{"formula": "La4SnAsS2", "sg": "P2/m", "case": "Si substituting for As, 1 in 4", "xc": "DFT (PBEsol)", "substitutional energy [eV]": 2.01}
{"formula": "AlPd3Pt4", "sg": "C2/m, no. 12", "case": "In-on-Al substitution (In_Al), on 1 of 4 sublattice sites", "xc": "r2SCAN meta-GGA", "substitutional energy [eV]": 1.25}
{"formula": "Hf2Zn", "sg": "I4/mmm, no. 139", "case": "Ta-on-Hf substitution (Ta_Hf), on 1 of 18 sublattice sites", "xc": "r2SCAN+SOC", "remark": "doubtful: it includes the strain energy of another functional's geometry", "substitutional energy [eV]": 0.65}
{"formula": "Ba2O6SnZr", "sg": "Fm-3m, no. 225", "case": "Ga-on-Sn substitution (Ga_Sn), on 1 of 4 sublattice sites", "xc": "DFT (PBEsol)", "remark": "doubtful: it includes the strain energy of another functional's geometry", "substitutional energy [eV]": 1.13}
{"formula": "TaMoRu3Pt3", "sg": "P-6m2", "case": "Co substituting for Pt, 1 in 9", "xc": "r2SCAN meta-GGA", "substitutional energy [eV]": 0.83}
{"formula": "Nb5Se4", "sg": "I4/m, no. 87", "case": "Ni-on-Nb substitution (Ni_Nb) (7-fold site), on 1 of 15 sublattice sites", "xc": "r2SCAN meta-GGA", "substitutional energy [eV]": 0.92}
{"formula": "PdSe3Sn", "case": "Bi-on-Se substitution (Bi_Se) (next to 3 Pd) in a sheet, on 1 of 12 sublattice sites", "xc": "DFT (PBEsol)", "substitutional energy [eV]": 0.49}
{"formula": "GaIr4TiZn2", "sg": "P4/mmm, no. 123", "case": "Zr-on-Ti substitution (Zr_Ti), on 1 of 4 sublattice sites", "xc": "r2SCAN meta-GGA", "substitutional energy [eV]": 0.33}
{"formula": "CaMg8Y3", "sg": "P3m1, no. 156", "case": "La-on-Y substitution (La_Y) (next to 3 Ca, 12 Mg and 1 Y), on 1 of 9 sublattice sites", "xc": "HSE06 hybrid DFT", "substitutional energy [eV]": -0.15}
{"formula": "D022 Al3Ti", "case": "Au-on-Al substitution (Au_Al) (site 1 of 2), on 1 of 27 sublattice sites", "xc": "DFT (PBEsol)", "substitutional energy [eV]": 0.59}
{"formula": "NiTa", "sg": "P4/nmm, no. 129", "case": "Mo-on-Ta substitution (Mo_Ta), on 1 of 16 sublattice sites", "xc": "DFT (PBEsol)", "substitutional energy [eV]": 0.72}
{"formula": "stannite Cu2CdSnSe4", "sg": "I-42m", "case": "Rh substituting for Sn, 1 in 4", "xc": "SevenNet-l3i5 (machine-learned potential)", "substitutional energy [eV]": 1.55}